First-principles data

## stannite silver zinc tin sulfide, face: (1 0 2)
a search for surface states (r2SCAN) results
theoretical total in-gap energy width of surface states: 0.10 eV
theoretical band gap narrowing due to occupied surface states: 0.10 eV
theoretical extension of empty surface states into the gap from the conduction band edge: 0.00 eV